When Sb7As in Fmm2 is calculated with revTPSS, the calculated band gap is 0.00 eV.

When a Mo dopant on a Mg site in bridgmanite (magnesium metasilicate) (site fraction 1/8) is calculated with DFT-r2SCAN (remark: doubtful: the cell isn't fully relaxed), the net spin moment of the cell is 2 μB and the largest spin moment on one atom is 1.296 μB.

We ran DFT-HSE06 on a (100)-oriented surface of orthorhombic HfPdGa2 in Pnma, orthorhombic (t_film = 9.8 Å) and found that its calculated band gap is 0.00 eV.

When the (101) surface of Nb4MoGe3 in I4/mcm (11.3 Å film) is calculated with SevenNet-0 (machine-learned potential), the surface energy is 1.60 J/m².

When a (100)-oriented surface of tetragonal WRh2Cu in I4/mmm, tetragonal (t_film = 3.9 Å) is calculated with DFT-r2SCAN, the mean distance to the nearest neighbour is 2.536 Å, the distance between the film's outermost nuclei is 2.410 Å and the shortest distance between two atoms is 2.515 Å.

When a Cd dopant on a Tl site in tetragonal Li2TlI3 in P-4m2, tetragonal (site fraction 1/4) is calculated with DFT-r2SCAN, the net spin moment of the cell is 1 μB.

When neutral antisite La on the Ba sublattice (site 2 of 2) in trigonal Ba3LaSn2O9 in P-3m1, trigonal (30-atom host supercell) is calculated with vdW-DF3-opt2, the density of states within about 0.4 eV of the Fermi level is 0.606 states/eV per atom.

We ran DFT (LDA) on orthorhombic In9GaSnPb in Pmm2, orthorhombic and found that its calculated band gap is 0.00 eV.